First-principles data

Compound  Space group  Theory  Formation energy per atom [eV atom⁻¹]
Cr3GaC2  P63/mmc  r2SCAN  -0.06